Within HSE06, a fluorine-on-phosphorus substitution (F_P) in zinc blende boron monophosphide (using elemental reference phases for the atomic chemical potentials) (remark: not checked against measurements) is found to have a formation energy with Fermi level at valence band top (charge +2) of 1.44 eV.